At the ωB97M-V//ωB97X-D3(BJ) level, gaseous TaCl3Br⁻ (anion of: bromotrichlorotantalum) (remark: a ground state's spin is unsure) shows a ground-state spin multiplicity of 3.